Computed values

Within DFT-r2SCAN, KAlBi (P2$_{1}$/m) is found to have a net spin moment of 0.0 μB/atom.

Within r2SCAN+rVV10, BiScIrO$_{6}$ (P2) is found to have a site magnetic moment (max.) of 0.68 μB, a saturation magnetisation μ_0M_s of 0.00 T, a magnitude of the spin polarisation of the Fermi-level density of states of 0.00 % and an E(lowest non-FM order) − E(FM) of -11 meV per magnetic atom.

Within DFT-r2SCAN, CoSnSi$_{2}$ (P$\bar{3}$) is found to have a net spin moment of 0.0 μB/atom.

Within DFT-r2SCAN, Ta3Fe2Si (P2/m) is found to have a cell volume per atom of 14 Å3/atom.

NaV4O8 (P-1) (element: Na) was studied in r2SCAN+U, where its calculated bandgap after full sodium extraction equals 0.80 eV.

Mn3Os3Ga2 (P-4m2) was studied in r2SCAN with spin-orbit coupling, self-consistent, where its MAE per unit volume K in r2SCAN with self-consistent spin-orbit coupling equals 1.50 MJ/m³ and its magnetocrystalline anisotropy energy per magnetic site in r2SCAN with self-consistent spin-orbit coupling equals 0.338 meV.

CuRuO3 (P2/m) was studied in DFT-r2SCAN, where its site magnetic moment (max.) equals 0.87 μB, its saturation magnetisation μ_0M_s equals 0.00 T and its magnitude of the spin polarisation of the Fermi-level density of states equals 0.00 %.

InAl$_{3}$S$_{6}$ (P3$_{1}$) was studied in the RPA on formation and cohesion (on r2SCAN's orbitals), where its E$_{coh}$ (RPA) equals 4.03 eV per atom.

ZnFeO$_{2}$ (Fdd2) (start: HSE06) was studied in spin-polarised G₀W₀@HSE06, where its separation between the conduction band edge and the lowest unoccupied d level in G₀W₀ starting from HSE06 equals 2.97 eV.

Within the RPA on formation and cohesion (on r2SCAN's orbitals), Sc$_{3}$S$_{4}$ (C2/m) is found to have an E$_{coh}$ (RPA) of 5.42 eV per atom and a formation energy E$_{f}$ at the RPA level of -2.17 eV per atom.

Within DFT-r2SCAN, Zr$_{2}$IrSn (Pmn2$_{1}$) is found to have a density of 9.72 g/cm³, a formation energy with respect to competing phases of 95 meV per atom, a cohesive energy E$_{c}$ of 6.15 eV per atom and a Fermi-level density of states of 0.70 per eV per atom.

Sc$_{3}$AlCrN$_{5}$ (R3m) was studied in DFT-r2SCAN, where its density equals 4.63 g/cm³, its formation energy with respect to competing phases equals 78 meV per atom and its cohesive energy E$_{c}$ equals 6.05 eV per atom.

Within DFT-r2SCAN, MnAuSi$_{2}$ (P2$_{1}$/m) is found to have a ΔE$_{f}$ of 0.0 eV per atom.

Within DFT-r2SCAN, CaSeO3 (R3c) is found to have a density of 3.79 g/cm³, a formation energy with respect to competing phases of 82 meV per atom and a cohesive energy E$_{c}$ of 4.58 eV per atom.

Within PBEsol+DMFT at 600 K with a fixed double counting, paramagnetic, TiCrGe (P-62m) (double counting: fixed, bands: pbesol, kelvin: 600) is found to have a PM-state E$_{gap}$ (DMFT) of 0.0 eV, a mass enhancement m*/m from DFT+DMFT of 1.96, a DMFT Sommerfeld coefficient per mole of formula units of 26.2 mJ/(mol K²), a largest long-lived local moment of the paramagnet along a single axis from dynamical mean-field theory of 1.12 μB and a max. local √⟨m_z²⟩ (DMFT) of 2.27 μB.

MgW$_{2}$MoN$_{6}$ (P6$_{3}$/mmc) was studied in DFT-HSE06, where its calculated direct gap E$_{g}$^dir equals 1.95 eV.